Computed values

compound, symmetry, system, functional, cell volume per atom [Å3/atom]
Sc2Fe3Si5, P4/mnc, -, DFT (r2SCAN), 13
luzonite-type InGa3P4, P-43m, -, r2SCANh, 21
Ni₈Ga₈H, P4/mmm, NM calculation, DFT (r2SCAN), 11
MnVO₄, C2/c, -, r2SCAN+U, 12
NiAsP, Cc, -, DFT (r2SCAN), 16
Zr3Tl2B4, P-6m2, -, r2SCAN+rVV10, 15
Fe₉Ni₁₆Ag₂Hg, P4/mmm, -, DFT (r2SCAN), 13
Na₁₃Ta₃W₂Se₂₀, Cc, -, r2SCAN+rVV10, 27